Calculated properties

Within HSE06, UCo₄Sn (space group F4̄3m) is found to have a volume of 13.4 Å³/atom.
Within GFN1-xTB (tight binding), ScB3N4 (space group Cm) is found to have a volume of 9.0 Å³/atom.
Within PBEsol, Ag4IrNiAl6 (space group P4mm) is found to have a volume of 14.9 Å³/atom.
CH4N2O (space group Pnma) was studied in PET-OMat-S+D3(BJ) (machine-learned potential) (remark: doubtful: it relaxed to a cell whose proportions differ from the given one's by over 8%), where its volume equals 8.4 Å³/atom.